Simulation summary

HSE06 ΔSCF on r²SCAN+rVV10 geometries gives a Hf atom (in C4H12HfN2; bonded to 2 N, and to 4 O of the surface) of the adsorbed product of the step O-H* + O-Hf(NMe2)3* → (O)2Hf(NMe2)2* + HNMe2 (earlier: Hf(NMe2)4 binds at O-H and loses NMe2 as HNMe2) on hydroxylated monoclinic HfO2(-111), with 2.3 terminal OH and 2.3 bridging OH per nm² (coverage 0.76 per nm²) (remark: its lab check passed, but had no case like this; the product may have lower forms; less sure for a transition metal in a compound) a Hf 4f7/2 relative binding energy (substrate line set to zero) of -1.00 eV.